Crystal	Case	Functional	Remark	⁷¹Ga quadrupolar coupling constant C_Q [MHz]
amorphous-phase InGaZnO4	Ga atom (bonded to 4 O; 3.91 Å from the defect) at interstitial H (charge +1; as a hydroxyl; nearest metals Zn at 2.2 Å, In at 2.6 Å, Ga at 2.7 Å, In at 2.8 Å and Ga at 2.9 Å)	HSE06 on r2SCAN geometries	such values missed their lab check; a learned potential made the glass	-8.8